Computed values

rev-vdW-DF2 predicts that the reaction WO2(CH3)Cl* + H* → WO2Cl* + CH4* on W(110) (remark: the saddle is only one stage's, and another may be higher; DFT didn't follow the whole path) has a stretched W-C bond length in the TS geometry (bond breaking) of 2.29 Å, a transition-state C–H distance for the bond being formed of 1.47 Å, an absolute value of the transition-state imaginary frequency, frozen slab of 973 1/cm, a q_ads(TS), net Bader charge of -1.87 e and a change in forward activation energy on including zero-point energy of -0.01 eV.